Computed values

Formula	Symmetry	System	Theory	Lattice thermal conductivity along [001] at 300 K obtained by solving the BTE with r2SCAN force constants [W m-1 K-1]	expt.
Al3 La1 O6	No. 12	temperature: 300	r2SCAN	12.26	-
Ir2 Pt1 Se5 Te1	No. 62	temperature: 300	r2SCAN	5.04	-
h-MgO	-	temperature: 300	r2SCAN	128.02	MgO (cubic, Fm-3m): thermal conductivity = 37.7 W/(m K) (311 K)
Cs3 Te4 V1	No. 62	temperature: 300	r²SCAN+rVV10	0.18	-
Mo2 Os1 Te4	No. 2	temperature: 300	r²SCAN+rVV10	7.68	-
BeAlSiO3N	P21/m	temperature: 300, grain: 20	r2SCAN	56.09	-
Zn2TeSe	P-4m2	temperature: 300	r²SCAN+rVV10	12.57	-
Sc1 Se2	No. 12	temperature: 300	r2SCAN	6.74	-